Simulation summary

At the PBEsol level, the Ir vacancy at the Si-terminated IrSi(011) surface (MnP structure) (ideal surface with the energetically preferred termination) (remark: the same calculation in r2SCAN missed its lab check on pure metals' adatoms; the perfect crystal would probably distort at 0 K; a lower path may exist; the crystal distorts easily, so it may depend on the cell; may not be converged with the cell's size) shows a total activation energy of diffusion (E<sub>form</sub> + E<sub>mig</sub>) in the [100] direction, stoichiometric crystal at 300 °C of 3.61 eV and a diffusion activation energy Q = E<sub>f</sub> + E<sub>m</sub> across [100], stoichiometric crystal at 300 °C of 4.17 eV.
At the PBEsol on r²SCAN geometries level, Cr replacing W at the peak of the γ-surface path for a 1/2[11-1] displacement on (112) in W in Im-3m (remark: not checked against measurements) shows a segregation energy at the site closest to the fault plane (negative = bound) of -0.272 eV.